First-principles data

With DFT (r2SCAN), we obtain for an N vacancy near the interface of Si3N4 on the polar faces of Al0.25Ga0.75N (1.4 Å into the Al0.25Ga0.75N from interface 1, the metal face, (0001), of Al0.25Ga0.75N against Si3N4, at a site bonded to 4 Ga) (remark: one site in one model; the same calculation in HSE06 missed its lab check) an effective correlation energy U_eff at charge state +2 of -0.10 eV, an effective correlation energy U_eff at charge state +1 of 2.57 eV and an effective correlation energy U_eff at charge state 0 of 0.30 eV.
With PBEsol on r²SCAN geometries, we obtain for a Mn interstitial in molybdenum monocarbide [P$\bar{6}$m2, No. 187] (remark: not checked against measurements) a heat of solution of Mn from bulk manganese of 5.81 eV.
Calculations on the gas-phase ligand-exchange reaction Ni(CH$_{3}$)Cl + Al(CH$_{3}$)$_{3}$ → Ni(CH$_{3}$)$_{2}$ + Al(CH$_{3}$)$_{2}$Cl with transition-state theory with Eckart tunneling on r²SCAN-D4//ωB97X-D3(BJ) (remark: not checked against measurements; overstated, as the saddle lies below the reactants) yield a log10(k$_{∞}$/cm³ molecule⁻¹ s⁻¹) at 100 °C of -9.8, a log10(k$_{∞}$/cm³ molecule⁻¹ s⁻¹) at 200 °C of -10.6, a log10(k$_{∞}$/cm³ molecule⁻¹ s⁻¹) at 300 °C of -11.2 and a log10(k$_{∞}$/cm³ molecule⁻¹ s⁻¹) at 400 °C of -11.6.
With hybrid DFT (HSE06), we obtain for Ge on La's site next to N on O's site in hexagonal La2O3 [P-3m1] (charge +3, spin 1/2, on the O site with 4 La at a mean 2.39 Å, about C1 symmetry, nucleus: O with 5 La at 2.42 to 2.99 Å, 3.08 Å from the atom with the most spin) a smallest-magnitude principal value of the ¹⁷O hyperfine tensor of -1.95 MHz, an oxygen-17 hyperfine interaction tensor eigenvalue with the middle absolute value of -1.99 MHz, a principal component of A(¹⁷O) with the largest absolute value of -15.4 MHz and a core-polarization contribution to the ¹⁷O isotropic hyperfine coupling constant of 3.77 MHz.